DFT (PBEsol) gives SnSi6Ge7 (R3, #146) ((0001)-plane biaxial strain: +0.8%) an a-axis lattice constant of 10.61 Å, a unit cell dimension c of 9.716 Å, a ρ of 4.183 g/cm3, a mean nearest-neighbour (NN) spacing of 2.424 Å, a distance from germanium to the closest atom in its first coordination shell of 2.407 Å and a first-shell Ge bond distance (max.) of 2.618 Å.